Computed values

MoSrAsO₆(21̄1̄2) [P312, #149], O termination above O, O and SrMoAs / r2SCAN+U / tensile surface stress averaged over directions: 0.6 N/m
Hf₂Sc₃Si₄(110) [P4₁2₁2, #92], half a plane of Sc termination above 2 Si / r2SCAN / tensile surface stress averaged over directions: 1.5 N/m
Ta₅B₂P(101) [I4/mcm, #140], half a plane of P termination above Ta / r2SCAN / tensile surface stress averaged over directions: 3.2 N/m
Ag₂BaGe₂(001) [I4/mmm, #139], half a plane of Ba termination above Ge / r2SCAN / tensile surface stress averaged over directions: 0.5 N/m
Ti₃MnMg₂S₈(0001) [R3̄m, #166], half a plane of Mn termination above Mg / r2SCAN / tensile surface stress averaged over directions: 1.2 N/m
Ni6Si2B [P-62m], (10-10) surface, ending in Ni over Si / r2SCAN / tensile surface stress averaged over directions: 3.0 N/m
SnPb₇Te₈(110) [Fm3̄m, #225], half a plane of Pb₄Te₄ termination above Pb₃SnTe₄ / r2SCAN+rVV10 / tensile surface stress averaged over directions: 0.1 N/m
manganese disulfide(101) [Pnnm, #58], S termination above Mn / r2SCAN / tensile surface stress averaged over directions: 2.4 N/m
Hf3MoC4 [R-3m], (01-18) surface, ending in Hf3MoC4 over Hf3MoC4 / r2SCAN / tensile surface stress averaged over directions: 3.5 N/m
silver orthophosphate(110) [I4̄2m, #121], half a plane of Ag termination above O / r2SCAN / tensile surface stress averaged over directions: -0.2 N/m
HfTiP [P-62m], (10-10) surface, ending in Hf over P / r2SCAN / tensile surface stress averaged over directions: 1.7 N/m
YSc2Te4 [C2/m], (100) surface, ending in half a plane of Y over Te / r2SCAN+rVV10 / tensile surface stress averaged over directions: -0.1 N/m